DFT results

At the PBEsol level, RbMnSb(100) (P4/nmm) (6.9 Å thick) (remark: not the ground state) shows a density of states within about 0.2 eV of the Fermi level of 0.586 states/eV per atom, a spin polarisation near the Fermi level of 63.10 % and a largest spin moment on one atom of 2.984 μB.
At the LDA level, CuO (P6₃mc) shows a density of states within about 0.2 eV of the Fermi level of 1.055 states/eV per atom and a mean Fermi velocity of 2.401 10⁵ m/s.
According to PBE, a (001)-oriented film of NiO (around 8 Å in thickness) (remark: not the ground state) has a density of states within about 0.2 eV of the Fermi level of 0.544 states/eV per atom, a spin polarisation near the Fermi level of -2.20 % and a largest spin moment on one atom of 1.478 μB.
At the PW91 level, Ti₂CrN₃ (Immm) shows a density of states within about 0.2 eV of the Fermi level of 0.371 states/eV per atom, a spin polarisation near the Fermi level of -14.69 % and a largest spin moment on one atom of 2.215 μB.